monoclinic Si2CGe in Pm, #6, at 3 gigapascals by PW91 → density of states within about 0.2 eV of the Fermi level 0.064 states/eV per atom
PbSnSTe in R3m, at 1 GPa by PET-OMAD-S (machine-learned potential) (remark: without LO-TO splitting) → top optical phonon 168 cm-1